formula  case  functional  remark  E_m(Au_Rh–V_Rh) along [-101] [eV]  E_m(Au_Rh–V_Rh) along [1-21] [eV]  activation energy for migration of the Au interstitial or interstitialcy along [-101] [eV]  activation energy for migration of the Au interstitial or interstitialcy along [1-21] [eV]
diffusion of Au along the Rh(111)–α-quartz SiO2(0001) coincidence boundary, SiO2 being O-terminated  periodic interface cell with 13:4 surface cells, 13.9° between the lattices, SiO2 strain -1.5% × -1.5%  RPBE  the same calculation in r2SCAN missed its lab check; an idealized interface  2.36  2.36  2.08  2.08